## orthorhombic Ca$_{2}$MgSe$_{3}$ (Immm)
evGW0@r²SCAN results
computed min. direct gap: 4.290 eV

## chalcopyrite CuBSe$_{2}$, -4.5% isotropic strain within the (100) plane
DFT-r2SCAN results
remark: without LO-TO splitting
maximum zone-center phonon frequency (no LO-TO splitting): 619 cm⁻¹